With evGW0@r²SCAN, we obtain for C12H10Br2ZnN2O4 in P-1 a calculated energy gap of 4.89 eV.
With DFT (LDA), we obtain for As3Bi4Ga8Sb in P3m1 a mean atomic volume of 27.0 Å^3/atom.
Calculations on Hf2TaSnS8 in P3m1 with rSCAN yield a near-Fermi-level density of states (DOS, window half-width ≈ 0.4 eV) of 0.217 states/eV per atom.
Calculations on La2PdRh2Si3 in Amm2 with PET-MAD-S 1.6 (machine-learned potential) yield a lowest optical-branch frequency at the BZ center (negative for an imaginary mode) of 81.51 1/cm.
With hybrid DFT (HSE06), we obtain for thallium lead trichloride in Pnma a calculated minimum direct band gap of 4.026 eV.
With DFT (r2SCAN), we obtain for RuZn7 in Fm-3m a near-Fermi-level density of states (DOS, window half-width ≈ 0.2 eV) of 0.465 states/eV per atom.
With WC, we obtain for triuranium octaoxide in Cmmm (+2.25% isotropic strain within the (010) plane) (remark: doubtful) a near-Fermi-level density of states (DOS, window half-width ≈ 0.4 eV) of 0.868 states/eV per atom and a spin polarization P close to the Fermi level of 70.83 %.
With hybrid DFT (HSE06), we obtain for La2O7Pd2 in Fd-3m a calculated energy gap of 2.08 eV.
With DD-r²SCANH, we obtain for Ba4Ge3N8Si in P-4 a calculated energy gap of 3.95 eV.
Calculations on Cd8Pb in I4/mmm with hybrid DFT (HSE06) yield a mean atomic volume of 23.5 Å^3/atom.
Calculations on InGa3As3Sb in P3m1 with DFT (r2SCAN) yield a bulk modulus B0 of 61 GPa.
With hybrid DFT (HSE06), we obtain for Tm2O2Se in P-3m1 a largest single-site spin moment (m_max) of 1.976 μ_B.
With DFT (r2SCAN), we obtain for Nb2Mn3Al in P4/mmm a near-Fermi-level density of states (DOS, window half-width ≈ 0.2 eV) of 0.740 states/eV per atom, a spin polarization P close to the Fermi level of -1.60 % and a largest single-site spin moment (m_max) of 3.086 μ_B.
Calculations on Pb2SeTe in R-3m with DFT (LDA) yield a relative energy E_rel (reference: Imma ordering) of -14.13 meV per atom.
Calculations on ZrSPo in Pnma (+2% uniaxial strain along [100]) with vdW-DF2 yield a strain energy per atom of 2.382 meV per atom and a uniaxial stress σ (positive in tension) of 1.273 GPa.
With r²SCAN+D3(BJ), we obtain for Br2Cl4Hf3 in P3m1 (-1.5% isotropic strain within the (0001) plane) a calculated minimum direct band gap of 1.651 eV.